DFT results

Sb on the Ni site in NiSi in Pnma (rich limits from the elemental reference phases or the onset of spontaneous vacancy formation, neglecting secondary compound phases) was studied in DFT (r2SCAN) (remark: not checked against measurements), where its Sb impurity formation energy in the Ni-rich limit, referenced to bulk Sb equals 5.19 eV and its Sb impurity formation energy in the Si-rich limit, referenced to bulk Sb equals 4.25 eV.